Computed values

## Sc$_{2}$CS(11$\bar{2}$0) slab (P6$_{3}$/mmc), 8.5 Å thick
N12 results
remark: doubtful: it includes the strain energy of another functional's geometry
surface energy γ: 1.67 J/m^2

## LaY3S6 (P21/m), (010) surface, 7.9 Å film
HSE06 results
surface energy γ: 0.80 J/m^2

## CaNi$_{4}$Sb$_{2}$(101) slab (I4/mcm), 13.5 Å thick
HSE06 results
remark: doubtful: it includes the strain energy of another functional's geometry
surface energy γ: 1.26 J/m^2

## RbCdInCl$_{6}$(11$\bar{2}$0) slab (P312), 6.7 Å thick
N12 results
remark: doubtful: it includes the strain energy of another functional's geometry
surface energy γ: 0.07 J/m^2

## B2 VRu(110) slab (Pm$\bar{3}$m), 4.2 Å thick
PBEsol results
surface energy γ: 2.57 J/m^2

## BaPdO$_{3}$(10$\bar{1}$0) slab (P6$_{3}$mc), 14.7 Å thick
r²SCAN results
surface energy γ: 0.55 J/m^2

## AgCu (P4/nmm), (100) surface, 4.3 Å film
HSE06 results
remark: doubtful: it includes the strain energy of another functional's geometry
surface energy γ: 1.10 J/m^2

## Ba2Zn2O2SeTe (P3m1), (11-20) surface, 10.5 Å film
r²SCAN+D3(BJ)-ATM results
surface energy γ: 0.54 J/m^2

## Ni$_{2}$CuSn$_{4}$(0001) slab (R$\bar{3}$m), 8.6 Å thick
HSE06 results
remark: doubtful: it includes the strain energy of another functional's geometry
surface energy γ: 0.95 J/m^2

## TaH$_{2}$(111) slab (Fm$\bar{3}$m), 20.8 Å thick
PBEsol results
surface energy γ: 1.25 J/m^2

## In$_{2}$AlAsSb$_{2}$(100) slab (I$\bar{4}$m2), 4.4 Å thick
PBEsol+D3(BJ) results
remark: doubtful: it includes the strain energy of another functional's geometry
surface energy γ: 0.69 J/m^2

## CaPtPdGa$_{2}$(100) slab (P4/nmm), 6.1 Å thick
r²SCAN results
surface energy γ: 1.11 J/m^2

## Pd$_{4}$CuSn(100) slab (C2/m), 9.0 Å thick
BEEF-vdW results
remark: doubtful: it includes the strain energy of another functional's geometry
surface energy γ: 1.08 J/m^2

## BaCaSi(010) slab (Pnma), 5.0 Å thick
r²SCAN results
surface energy γ: 0.50 J/m^2

## Zr$_{2}$VN$_{2}$(001) slab (C2/m), 11.0 Å thick
r²SCAN+SOC results
surface energy γ: 2.35 J/m^2

## RaO(110) slab (Fm$\bar{3}$m), 4.0 Å thick
HSE06 results
surface energy γ: 0.40 J/m^2